| Compound | Space group | Theory | Result |
|---|---|---|---|
| Ba5Sb4Te3 | No. 12 | r2SCAN+rVV10, for its lowest face | specific surface energy 0.33 J/m^2; WF 3.54 eV |
| Sr4LiNaRb2I12 | No. 12 | r2SCAN+rVV10, for its lowest face | specific surface energy 0.08 J/m^2; surface ionization energy 7.24 eV |
| BaB2S | No. 129 | r2SCAN+rVV10, for its lowest face | specific surface energy 0.31 J/m^2; surface ionization energy 4.46 eV |
| TlZr5C4Sb | No. 160 | r2SCAN, for its lowest face | specific surface energy 0.32 J/m^2; WF 4.72 eV |
| AuNb2C | No. 166 | r2SCAN, for its lowest face | specific surface energy 1.06 J/m^2; WF 4.27 eV |
| Sc6Hg2B10Bi | No. 156 | PBEsol, for its lowest face | specific surface energy 0.17 J/m^2; WF 4.43 eV |
| SRO | No. 15 | r2SCAN, for its lowest face | specific surface energy 1.12 J/m^2 |
| Sc8B8N3Cl | No. 156 | r2SCAN, for its lowest face | specific surface energy 0.34 J/m^2; WF 4.09 eV |
| PbHgTi5B8 | No. 156 | r2SCAN, for its lowest face | specific surface energy 0.33 J/m^2; WF 4.58 eV |
| NiAs-type barium monoxide | - | r2SCAN, for its lowest face | specific surface energy 0.63 J/m^2; surface ionization energy 3.13 eV |
| Co3Th | No. 62 | r2SCAN, for its lowest face | specific surface energy 1.30 J/m^2; WF 3.09 eV |
| Nb6Ba4O13 | No. 139 | r2SCAN, for its lowest face | specific surface energy 0.47 J/m^2 |
| BiNi4Ta | No. 129 | r2SCAN, for its lowest face | specific surface energy 0.12 J/m^2; WF 3.85 eV |
| CsSi27Sb3 | No. 162 | r2SCAN, for its lowest face | specific surface energy 0.13 J/m^2; WF 2.01 eV |
| GaTi4C3Sb | No. 160 | r2SCAN, for its lowest face | specific surface energy 0.49 J/m^2; WF 4.55 eV |
| Ca3Ge4 | Immm | r2SCAN, for its lowest face | specific surface energy 0.52 J/m^2; WF 2.15 eV |
| TiCl2F2 | No. 88 | r2SCAN, for its lowest face | specific surface energy 0.05 J/m^2; surface ionization energy 8.41 eV |
| CsRh4Zn2As2 | P4/mmm | r2SCAN+rVV10, for its lowest face | specific surface energy 0.50 J/m^2; WF 1.20 eV |
| Sc3CO2 | C2/m | r2SCAN, for its lowest face | specific surface energy 1.27 J/m^2; WF 1.75 eV |
| HfTa2C2 | R-3m | r2SCAN, for its lowest face | specific surface energy 2.30 J/m^2; WF 4.12 eV |
| Hf4CdB6Bi | No. 156 | PBEsol, for its lowest face | specific surface energy 0.22 J/m^2; WF 4.18 eV |
| Ti2Zr4La2N9 | No. 12 | r2SCAN, for its lowest face | specific surface energy 0.99 J/m^2; WF 2.53 eV |
| Mg8Sc24B32F3 | No. 156 | r2SCAN, for its lowest face | specific surface energy 0.28 J/m^2; WF 3.83 eV |
| AlHg2NaTe4 | No. 121 | r2SCAN+rVV10, for its lowest face | specific surface energy 0.20 J/m^2; surface ionization energy 5.66 eV |